Calculated properties

Pb4TeSSe2 (space group P4mm), (110) surface, 15.4 Å film / DFT (PBE) (remark: doubtful: it includes the strain energy of another functional's geometry) / γ_surf: 0.16 J/m²
TiNiSi2 (space group Pmn21), (100) surface, 3.8 Å film / PET-OMat-S (machine-learned potential) / γ_surf: 1.43 J/m²
ZnTe(1 1 0) surface (space group F-43m), 6.6 Å thin film / PET-MAD-S 1.6+D3(BJ) (machine-learned potential) / γ_surf: 0.51 J/m²; vs expt.: surface energy 0.56 J/m² ((110) face, fracture energy, fracture experiments)
HfMoN₂(11-20) surface (space group P-6m2), 7.4 Å thin film / PET-MAD-S 1.6 (machine-learned potential) / γ_surf: 2.54 J/m²
Nb₃V₂N₅(0 1 0) surface (space group Amm2), 7.1 Å thin film / PET-OMAD-S (machine-learned potential) / γ_surf: 3.02 J/m²
Hg₂Zn₃S₄Se(0 1 0) surface (space group Imm2), 7.9 Å thin film / PET-MAD-S 1.6 (machine-learned potential) / γ_surf: 0.36 J/m²
fluorite-type PtSn₂(1 1 1) surface, 11.2 Å thin film / DFT (PBE) (remark: doubtful: it includes the strain energy of another functional's geometry) / γ_surf: 0.45 J/m²
InGaAl2N4 (space group P3m1), (11-20) surface, 8.1 Å film / DFT (PBEsol) / γ_surf: 1.71 J/m²